First-principles data

Task: estimate the r2SCAN+D3(BJ) result for C7H6FN3O4S2 (P1).
Answer: mass per unit volume 1.843 g/cc, nearest-neighbor distance averaged over all atoms 1.232 angstrom, lattice constant a 4.832 angstrom, lattice constant b 6.179 angstrom, c-axis lattice parameter 8.846 angstrom and first-shell ⟨d⟩ at the F site 1.332 angstrom

Q: What does HSE give for HfLu2SrO6 (R-3)?
A: The mass per unit volume is 7.906 g/cc, the nearest-neighbor distance averaged over all atoms is 2.150 angstrom, the lattice constant a is 5.869 angstrom, the c-axis lattice parameter is 15.04 angstrom and the mean bond length between the Lu site and its 6 nearest neighbours is 2.269 angstrom.

Q: What does GGA-PBEsol give for Ag6SbPS6 (R3)?
A: The mass per unit volume is 5.652 g/cc, the nearest-neighbor distance averaged over all atoms is 2.357 angstrom, the lattice constant a is 10.76 angstrom, the c-axis lattice parameter is 8.723 angstrom and the mean bond length between the Sb site and its 3 nearest neighbours is 2.486 angstrom.

Q: What does r²SCAN give for B3Al5As3Bi5 (R3m)?
A: The mass per unit volume is 6.066 g/cc, the nearest-neighbor distance averaged over all atoms is 2.425 angstrom, the lattice constant a is 4.090 angstrom, the c-axis lattice parameter is 81.47 angstrom and the mean bond length between the Bi site and its 4 nearest neighbours is 2.581 angstrom.

Q: What does r²SCAN give for Pb4Mg2Se5Te (P-3m1)?
A: The mass per unit volume is 7.060 g/cc, the nearest-neighbor distance averaged over all atoms is 2.981 angstrom, the lattice constant a is 4.247 angstrom, the c-axis lattice parameter is 21.08 angstrom and the mean bond length between the Mg site and its 6 nearest neighbours is 2.914 angstrom.

Task: estimate the rev-vdW-DF2 result for Sn2VS2Te2Se2 (C2/m).
Answer: mass per unit volume 5.595 g/cc, nearest-neighbor distance averaged over all atoms 2.586 angstrom, lattice constant a 14.24 angstrom, lattice constant b 3.638 angstrom, c-axis lattice parameter 8.913 angstrom and conventional-cell β 100.2 deg

Q: What does GGA-PBEsol give for Rb2CoF4 (I4/mmm) (spins alternating (101) planes)?
A: The mass per unit volume is 4.436 g/cc and the nearest-neighbor distance averaged over all atoms is 2.256 angstrom.

Q: What does HSE give for AlGa2BiN4 (Aem2)?
A: The mass per unit volume is 6.874 g/cc, the nearest-neighbor distance averaged over all atoms is 1.992 angstrom, the lattice constant a is 6.719 angstrom, the lattice constant b is 6.708 angstrom and the c-axis lattice parameter is 9.248 angstrom.